DFT results

With HSE06, we obtain for CuNiAl3 (space group Cmcm, orthorhombic) (remark: doubtful: the cell and its end members may not have kept one structure) an E_mix (ref. Ni2Al3 and Cu2Al3, both I4/mmm) of 36.87 meV atom⁻¹.